| compound | space group | system | functional | result |
|---|---|---|---|---|
| FeGa4 | Im-3m | - | DFT (r2SCAN) | mean atomic volume 17.0 Å³ per atom |
| In₄As₂Se₃ | C2 | - | r²SCAN+rVV10 | calculated band gap Eg 0.77 eV |
| Mn2TcO6 | P-31m | - | hybrid DFT (HSE06) | calculated Eg^dir 2.30 eV |
| scandium nitride Sc₄N₃ | Cmmm | nonmagnetic calculation | DFT (r2SCAN) | mean atomic volume 13.2 Å³ per atom |
| copper beryllium oxide Cu₃Be₂O₅ | Pmmm | - | r²SCAN+U | modulus of rigidity 48 GPa; elastic modulus (E) 134 GPa |
| strontium tin carbide Sr₂SnC₃ | Fmmm | - | r²SCAN+rVV10 | mean atomic volume 22.8 Å³ per atom |
| K2Sr6CrTi4Os3O24 | R-3m | - | r²SCAN+U | D_calc 6.24 g/cm^3; E_compound − E_competing phases 8 meV/atom |
| silver bismuth gallium oxide AgBi₂GaO₅ | Pcca | - | r²SCAN+rVV10 | magnetic moment per atom 0.00 Bohr magnetons per atom |
| barium zirconium oxide Ba₃ZrO₅ | C2/c | - | DFT (r2SCAN) | mean atomic volume 18.1 Å³ per atom |
| Zr₆Nb₃C₂N₇ | P6̄m2 | (202̄1) slab | DFT (r2SCAN) | γ_surf 2.30 J/m2 |
| C16H8N4Se | P21 | - | r²SCAN+D4 | ΔEf 0.14 eV/atom |
| Li2Mn4GaGe | P4/mmm | - | DFT (r2SCAN) | maximum atomic magnetic moment μ_max 3.83 Bohr magnetons; magnetization 0.00 T; abs(P(EF)) 0.00 %; energy advantage of parallel spin alignment over the best alternative arrangement -122 meV per magnetic atom |